DFT results

| formula | space group | case | method | average nearest-neighbor outward relaxation at the defect site [angstrom] | maximum atomic displacement in the host lattice [angstrom] |
|---|---|---|---|---|---|
| monoclinic Ir₃Ni₅Si₈ | Cm | neutral V_Ir (6-fold site), 32-atom supercell | DFT (r2SCAN) | -0.116 | 0.209 |
| Fe2Pt3Ni3 | F222 | neutral Pt vacancy (next to 4 Fe, 6 Ni and 2 Pt), 32-atom cell | DFT (r2SCAN) | -0.055 | 0.130 |
| rock-salt NaCl | Fm-3m | neutral Cl vacancy, 32-atom cell | DFT (r2SCAN) | -0.007 | 0.007 |
| tetragonal GaLi₂Se₄Tl | I4̄ | neutral V_Ga, 64-atom supercell | hybrid DFT (HSE06) | -0.570 | 2.687 |
| trigonal CuIn₃Ni | P3m1 | neutral Cu_Ni, 30-atom supercell | DFT (r2SCAN) | 0.017 | 0.059 |
| triclinic O₆Sc₂VZn | P1 | neutral v_O (site 5 of 6), 30-atom supercell | DFT (r2SCAN) | 0.203 | 0.351 |
| monoclinic Ba₄Ga₂O | P2₁/m | neutral V_Ga (7-fold site), 28-atom supercell | DFT (r2SCAN) | 0.216 | 0.328 |
| triclinic Ag₃Al₄Zn₄ | P1̄ | neutral V_Ag (next to 2 Ag, 5 Al and 5 Zn), 33-atom supercell | DFT (r2SCAN) | -0.064 | 0.189 |
| tetragonal Al₂CoCuIr₂Ti₂ | P4̄m2 | neutral Cu_Ir (site 2 of 2), 32-atom supercell | DFT (r2SCAN) | -0.007 | 0.023 |
| monoclinic CdCu₂S₃SeSn | Cm | neutral V_S (site 1 of 2), 32-atom supercell | DFT (r2SCAN) | 0.180 | 0.686 |
| IrPdCuGa | F-43m | neutral Pd vacancy, 32-atom cell | DFT (r2SCAN) | -0.128 | 0.133 |
| monoclinic N₂S₂SeY₄ | C2/m | neutral Se_S, 27-atom supercell | DFT (r2SCAN) | 0.038 | 0.057 |
| monoclinic Pd₈Sr₃Y | Cm | neutral V_Pd (site 3 of 4), 36-atom supercell | DFT (r2SCAN) | -0.023 | 0.136 |
| orthorhombic MoTaW₆ | Cmmm | neutral V_Mo, 32-atom supercell | DFT (r2SCAN) | -0.025 | 0.027 |
| monoclinic InN₈Sc₅Y₂ | C2/m | neutral V_N (next to 3 Sc and 3 Y), 32-atom supercell | DFT (r2SCAN) | 0.078 | 0.121 |
| trigonal AlAuHfNi | P3̄m1 | neutral V_Hf, 32-atom supercell | DFT (r2SCAN) | -0.007 | 0.122 |
| trigonal MgPb₂S₂Se | P3̄m1 | neutral Se_Pb, 24-atom supercell | DFT (r2SCAN) | 0.029 | 0.446 |
| triclinic MgPPd₃ | P1̄ | neutral P_Pd (site 1 of 3), 30-atom supercell | DFT (r2SCAN) | -0.089 | 0.200 |
| hexagonal BaGe₄Rh₆ | P6̄m2 | neutral V_Rh (12-fold site), 33-atom supercell | DFT (r2SCAN) | -0.008 | 0.174 |
| monoclinic Lu₂O₇Si₂ | P2₁/m | neutral V_O (site 1 of 5), 44-atom supercell | hybrid DFT (HSE06) | -0.243 | 0.263 |
| rhombohedral Mg₅Zn | R32 | neutral V_Zn, 48-atom supercell | DFT (r2SCAN) | 0.027 | 0.031 |
| monoclinic SeTe₅Zn₆ | Pm | neutral V_Zn (site 1 of 6), 24-atom supercell | DFT (r2SCAN) | -0.069 | 0.155 |
| monoclinic As₅Nb₂P₃Ta₂ | Cm | neutral V_As (next to 2 Nb, 3 P and 1 Ta), 36-atom supercell | DFT (r2SCAN) | 0.015 | 0.195 |
| monoclinic ordered Sb₂Se₀.₅Te₂.₅ | Cm | neutral V_Te (site 2 of 5), 30-atom supercell | HSE06+D3 | -0.033 | 0.389 |
| tetragonal CuIr₂Ti | P4/mmm | neutral V_Ir, 32-atom supercell | DFT (r2SCAN) | -0.025 | 0.071 |
| cubic AlHfLiPt | F4̄3m | neutral V_Li, 32-atom supercell | DFT (r2SCAN) | -0.058 | 0.103 |
| orthorhombic ordered Mg₀.₇₅Hg₀.₂₅S | Cmmm | neutral Hg_S (next to 2 Hg and 4 Mg), 32-atom supercell | DFT (r2SCAN) | 0.213 | 0.348 |
| monoclinic AlInN₄Y₂ | Pm | neutral V_Al, 32-atom supercell | hybrid DFT (HSE06) | 0.478 | 0.757 |
| tetragonal Al₄Fe₄Ga₄Sc | I4/mmm | neutral Fe_Al, 26-atom supercell | DFT (PBEsol) | -0.046 | 0.170 |
| cubic Ir₂O₇Sc₂ | Fd3̄m | neutral V_O (next to 4 Sc), 44-atom supercell | DFT (r2SCAN) | 0.172 | 0.261 |
| trigonal AlIn₂PSb₂ | P3m1 | neutral Al_In (site 4 of 4), 48-atom supercell | DFT (r2SCAN) | -0.129 | 0.138 |
| hexagonal GaN₂PZr₄ | P6̄m2 | neutral Ga_N, 32-atom supercell | DFT (r2SCAN) | 0.181 | 0.218 |